First-principles data

Calculations on NaCe(CO3)2 in Pmc21 with DFT-r2SCAN yield an average volume per atom of 12 Å³ per atom. With r2SCAN+U, we obtain for Ni₂K₅F₁₁ in No. 99 an average volume per atom of 16 Å³ per atom.